Computed values

| Formula | Symmetry | Theory | Magnetic moment per atom [μB/atom] |
|---|---|---|---|
| trigonal AsLiMn4S3 | P3m1, #156 | r²SCAN | 0.00 |
| monoclinic NaClO4·H2O | C2/c, #15 | r²SCAN+rVV10 | 0.00 |
| rhombohedral Ag7O6 | R-3m, #166 | r²SCAN | 0.00 |
| tetragonal BaMnS5Y2 | I4/mcm, #140 | r²SCAN | 0.00 |
| orthorhombic HLuO2 | Pnma, #62 | HSE | 0.00 |
| monoclinic La3SiSn2 | C2/m, #12 | r²SCAN | 0.00 |
| α-MnSe | Fm-3m | r²SCAN | 0.00 |
| rhombohedral Br2I2LaRb | R-3m, #166 | r²SCAN | 0.00 |